Simulation summary

| Crystal | Case | Method | Remark | Result |
|---|---|---|---|---|
| the reaction Hf(N(CH3)2)3(Cp)* + H* → Hf(N(CH3)2)2(Cp)* + HN(CH3)2* on Hf/N-terminated HfN(100) | - | harmonic transition-state theory on optB88-vdW//rev-vdW-DF2 | the same calculation in rev-vdW-DF2 missed its lab check on barriers; a lower path, on which other bonds change too, may exist; only an estimate, as no saddle converged | common logarithm of the rate constant of the forward reaction in s⁻¹ per site, at 200 °C and unit coverages -17.3; common logarithm of the rate constant of the forward reaction in s⁻¹ per site, at 300 °C and unit coverages -11.6; common logarithm of the rate constant of the forward reaction in s⁻¹ per site, at 400 °C and unit coverages -7.7; common logarithm of the rate constant of the back reaction in s⁻¹ per site, at 300 °C and unit coverages -14.5 |
| Si2H6* + I* → SiH3SiH2* + HI* on Mo/Si-terminated tetragonal MoSi2(110) | - | harmonic transition-state theory on optB88-vdW//rev-vdW-DF2 | the same calculation in rev-vdW-DF2 missed its lab check on barriers; an adsorbate has partly split | common logarithm of the rate constant of the forward reaction in s⁻¹ per site, at 200 °C and unit coverages 1.4; common logarithm of the rate constant of the forward reaction in s⁻¹ per site, at 300 °C and unit coverages 3.4; common logarithm of the rate constant of the forward reaction in s⁻¹ per site, at 400 °C and unit coverages 4.8; common logarithm of the rate constant of the back reaction in s⁻¹ per site, at 300 °C and unit coverages 11.4 |
| reaction Al(hfac)I* → Al(hfac)* + I* on Al/Cu-terminated θ-CuAl2(101) | hfac: hexafluoroacetylacetonate | harmonic transition-state theory on rev-vdW-DF2 | this method missed its lab check on barriers | decadic logarithm of the forward rate coefficient in s⁻¹ at 200 °C 9.5; decadic logarithm of the forward rate coefficient in s⁻¹ at 300 °C 10.1; decadic logarithm of the forward rate coefficient in s⁻¹ at 400 °C 10.5; common logarithm of the rate constant of the back reaction in s⁻¹ per site, at 300 °C and unit coverages 10.7 |
| reaction Ta(CH3)3Cl2* → Ta(CH2)(CH3)2Cl2* + H* on Si-terminated TaSi2(10-12) precovered with 13.8 H per nm² | periodic surface cell of 1.53 square nanometres | harmonic transition-state theory on RPBE//rev-vdW-DF2 | the surface itself rearranges; may be too fast, as any rise to the separated fragments isn't counted; the reactant is unbound in this method, so this means little | decadic logarithm of the forward rate coefficient in s⁻¹ at 200 °C -11.2; decadic logarithm of the forward rate coefficient in s⁻¹ at 300 °C -7.2; decadic logarithm of the forward rate coefficient in s⁻¹ at 400 °C -4.4 |
| surface reaction NH3(ads) + Cl(ads) → NH2(ads) + HCl(ads) on Rh(211) bearing 5.6 preadsorbed Cl per nm² | periodic surface cell of 1.07 square nanometres | harmonic transition-state theory on RPBE//rev-vdW-DF2 | the layer rearranges into a higher form than its reference, and a lower one may exist | common logarithm of the rate constant of the forward reaction in s⁻¹ per site, at 200 °C and unit coverages -2.1; common logarithm of the rate constant of the forward reaction in s⁻¹ per site, at 300 °C and unit coverages 0.4; common logarithm of the rate constant of the forward reaction in s⁻¹ per site, at 400 °C and unit coverages 2.3; common logarithm of the rate constant of the back reaction in s⁻¹ per site, at 300 °C and unit coverages 9.7 |
| reaction Ti(N(CH3)2)Cl2* → Ti(N(CH3)2)Cl* + Cl* on Si-terminated C49-TiSi2(021) (axes a < c < b) | - | harmonic transition-state theory on rev-vdW-DF2 | this method missed its lab check on barriers | decadic logarithm of the forward rate coefficient in s⁻¹ at 200 °C 10.7; decadic logarithm of the forward rate coefficient in s⁻¹ at 300 °C 10.9; decadic logarithm of the forward rate coefficient in s⁻¹ at 400 °C 11.1; common logarithm of the rate constant of the back reaction in s⁻¹ per site, at 300 °C and unit coverages 6.3 |
| conversion of adsorbed Ti(CH3)Cl3 and adsorbed AlCl3 into adsorbed Ti(CH3)Cl2 and adsorbed AlCl4 on Al-terminated Al3Ti(110) | - | harmonic transition-state theory on RPBE//rev-vdW-DF2 | further bonds break past the saddle | common logarithm of the rate constant of the forward reaction in s⁻¹ per site, at 200 °C and unit coverages 2.5; common logarithm of the rate constant of the forward reaction in s⁻¹ per site, at 300 °C and unit coverages 4.3; common logarithm of the rate constant of the forward reaction in s⁻¹ per site, at 400 °C and unit coverages 5.6; common logarithm of the rate constant of the back reaction in s⁻¹ per site, at 300 °C and unit coverages 10.2 |
| the reaction CCCHCHCC* → CCHCHCC* + C* on Ir(100) | - | harmonic transition-state theory on r2SCAN+rVV10//rev-vdW-DF2 | the same calculation in rev-vdW-DF2 missed its lab check on barriers | decadic logarithm of the forward rate coefficient in s⁻¹ at 200 °C -1.7; decadic logarithm of the forward rate coefficient in s⁻¹ at 300 °C 0.9; decadic logarithm of the forward rate coefficient in s⁻¹ at 400 °C 2.8; common logarithm of the rate constant of the back reaction in s⁻¹ per site, at 300 °C and unit coverages -0.3 |
| the reaction AlHBr2* → AlBr2* + H* on Al-terminated D023-ZrAl3(110) | - | harmonic transition-state theory on rev-vdW-DF2 | this method missed its lab check on barriers | decadic logarithm of the forward rate coefficient in s⁻¹ at 200 °C 10.5; decadic logarithm of the forward rate coefficient in s⁻¹ at 300 °C 11.0; decadic logarithm of the forward rate coefficient in s⁻¹ at 400 °C 11.4; common logarithm of the rate constant of the back reaction in s⁻¹ per site, at 300 °C and unit coverages 11.8; log10 of the reactive sticking probability at 300 °C 0.0 |
| surface step CoH(PF3)4* + H* → Co(PF3)4* + H2* on the Co/Si-terminated CoSi(100) surface at a preadsorbed H coverage of 10.2 nm⁻² | periodic surface cell of 1.56 square nanometres | harmonic transition-state theory on r2SCAN+rVV10//rev-vdW-DF2 | the same calculation in rev-vdW-DF2 missed its lab check on clean surfaces' barriers; the slab's lower magnetic state isn't used; may be too fast, as any rise to the separated fragments isn't counted | common logarithm of the rate constant of the forward reaction in s⁻¹ per site, at 200 °C and unit coverages 5.8; common logarithm of the rate constant of the forward reaction in s⁻¹ per site, at 300 °C and unit coverages 7.0; common logarithm of the rate constant of the forward reaction in s⁻¹ per site, at 400 °C and unit coverages 7.8 |
| reaction Al(EtCp)(CH3)2* → Al(EtCp)(CH3)* + CH3* on Al-terminated Ni2Al3(10-11) | - | harmonic transition-state theory on RPBE//rev-vdW-DF2 | an adsorbate's ring lies on the surface, and has nearly left its metal; the saddle has no imaginary mode on a rigid slab; the saddle is mainly another motion than the bond's breaking; further bonds break past the saddle | decadic logarithm of the forward rate coefficient in s⁻¹ at 200 °C 10.1; decadic logarithm of the forward rate coefficient in s⁻¹ at 300 °C 10.4; decadic logarithm of the forward rate coefficient in s⁻¹ at 400 °C 10.7; common logarithm of the rate constant of the back reaction in s⁻¹ per site, at 300 °C and unit coverages 8.5 |
| SiF3(ads) → SiF2(ads) + F(ads) on the Pt(111) surface | - | harmonic transition-state theory on optB88-vdW//rev-vdW-DF2 | the same calculation in rev-vdW-DF2 missed its lab check on barriers | decadic logarithm of the forward rate coefficient in s⁻¹ at 200 °C -6.2; decadic logarithm of the forward rate coefficient in s⁻¹ at 300 °C -2.9; decadic logarithm of the forward rate coefficient in s⁻¹ at 400 °C -0.6; common logarithm of the rate constant of the back reaction in s⁻¹ per site, at 300 °C and unit coverages 10.7 |
| (CH3)3CNH2* → CH3C(CH2)(CH3)NH2* + H* on Ru(0001) with 1.3 2,3-dimethylbutadiene molecules per nm² preadsorbed | 1.59 nm² cell, dmbd: 2,3-dimethylbutadiene | harmonic transition-state theory on RPBE//rev-vdW-DF2 | may be too fast, as any rise to the separated fragments isn't counted | decadic logarithm of the forward rate coefficient in s⁻¹ at 200 °C 3.9; decadic logarithm of the forward rate coefficient in s⁻¹ at 300 °C 5.4; decadic logarithm of the forward rate coefficient in s⁻¹ at 400 °C 6.5 |
| SiBr2CH3* → SiBrCH3* + Br* on Si-terminated ZrSi2(021) (c < a < b) | - | harmonic transition-state theory on rev-vdW-DF2 | this method missed its lab check on barriers; the saddle has no imaginary mode on a rigid slab; further bonds break past the saddle | decadic logarithm of the forward rate coefficient in s⁻¹ at 200 °C 10.3; decadic logarithm of the forward rate coefficient in s⁻¹ at 300 °C 10.8; decadic logarithm of the forward rate coefficient in s⁻¹ at 400 °C 11.1; common logarithm of the rate constant of the back reaction in s⁻¹ per site, at 300 °C and unit coverages 4.5 |
| reaction Co(Me-amd)* + H* → Co* + HMe-amd* on Co/Si-terminated CoSi2(110) | HMe-amd: N,N'-dimethylacetamidine, Me-amd: N,N'-dimethylacetamidinate | harmonic transition-state theory on rev-vdW-DF2 | this method missed its lab check on barriers | common logarithm of the rate constant of the forward reaction in s⁻¹ per site, at 200 °C and unit coverages 2.5; common logarithm of the rate constant of the forward reaction in s⁻¹ per site, at 300 °C and unit coverages 4.3; common logarithm of the rate constant of the forward reaction in s⁻¹ per site, at 400 °C and unit coverages 5.7; common logarithm of the rate constant of the back reaction in s⁻¹ per site, at 300 °C and unit coverages 4.1 |
| reaction Ru(acac)2(CO)2* → Ru(acac)2(CO)* + CO* on Al-terminated RuAl(100) precovered with 22.3 Ru per nm² | 1.61 nm² cell, acac: acetylacetonate | harmonic transition-state theory on r2SCAN+rVV10//rev-vdW-DF2 | the same calculation in rev-vdW-DF2 missed its lab check on clean surfaces' barriers; may include the slab's own magnetism; the program warned about an electronic state; the search may have missed a lower arrangement of the layer; may be too fast, as any rise to the separated fragments isn't counted | decadic logarithm of the forward rate coefficient in s⁻¹ at 200 °C 1.7; decadic logarithm of the forward rate coefficient in s⁻¹ at 300 °C 3.8; decadic logarithm of the forward rate coefficient in s⁻¹ at 400 °C 5.3; log10 of the reactive sticking probability at 300 °C 0.0 |